First-principles data

Compound; Space group; Theory; Mean distance from Nb to its 12 nearest neighbours [Å]
ordered Ta0.5Nb0.5WCo6; Fmm2; DFT-PBEsol; 2.552